Computed values

Crystal & Space group & Case & Functional & Remark & Result \\
\hline
TiTaSiGe & No. 8 & - & PET-OMat-S (machine-learned potential) & - & isotropic shear modulus μ (Hill approximation) 56.95 GPa; isotropic Young's modulus in the Voigt–Reuss–Hill (VRH) scheme 150.7 GPa; isotropic Poisson ratio (VRH) 0.323; aggregate compressional wave velocity V$_P$ 5.068 km s⁻¹; transverse acoustic velocity v$_T$ in polycrystalline form 2.593 km s⁻¹; Debye temperature Θ$_D$ from the average sound velocity 342.1 K \\
TiHfCN & No. 160 & neutral nitrogen vacancy ($\mathrm{V_{N}}$) (next to 3 Hf and 3 Ti), cell size N$_{atoms}$ = 32 & DFT-PBE & - & density of states N(E) averaged over approximately E$_F$ ± 0.4 eV 0.274 states/eV per atom \\
reidite (ZrSiO4) & I41/a & neutral Zr vacancy, 24-atom cell & DFT-PBE & - & mean outward NN displacement Δr around the defect 0.143 Å; displacement d$_{max}$ of the most displaced host atom 0.251 Å \\
TiTaO$_4$ & No. 31 & - & DFT-PBEsol & - & density of states N(E) averaged over approximately E$_F$ ± 0.4 eV 0.453 states/eV per atom; spin polarization P close to the Fermi level 24.59 %; maximum spin magnetic moment on a single atom 0.291 μB \\
PtSSe & No. 11 & nanosheet, layer count 2 & DFT (LDA) & - & energy of cleavage 0.5 J/m² \\
ordered Hf$_{0.5}$Zr$_{0.5}$(11$\bar{2}$0) & No. 187 & 4.8 Å thick layer & MACE-MPA-0 (machine-learned potential) & - & specific surface energy 1.7 J/m² \\
Zn3InAlO6 & R3m & Ga substituting for Zn (site 1 of 3), 1 in 12 & MACE-MPA-0 (machine-learned potential) & - & substitution energy -0.6 eV \\
NbWSe$_4$ & No. 187 & neutral interstitial copper atom ($\mathrm{Cu_{i}}$), (0001)-oriented, in-plane biaxial strain of -2.4%, supercell size 24 atoms & DFT-PBE & doubtful & density of states N(E) averaged over approximately E$_F$ ± 0.4 eV 0.317 states/eV per atom \\
anatase TiO$_2$ & No. 141 & fluorine on the oxygen site ($\mathrm{F_{O}}$), 1-in-20 doping, with +2.4% equibiaxial strain parallel to (001) & DFT-PBE & - & substitution energy -0.6 eV \\
rutile GeO$_2$ & No. 136 & neutral interstitial hydrogen atom ($\mathrm{H_{i}}$), in the germanium-rich limit, using a cell of 24 atoms & DFT-PBEsol & - & defect formation energy 1.6 eV \\
Mg3ZnSi4O12 & C2 & - & HSE06@PBE & - & calculated bandgap energy 6.1 eV \\
In2Te5 & I4/m & (100) surface, 12.0 Å film & DFT-PBEsol & - & ionization potential 5.4 eV \\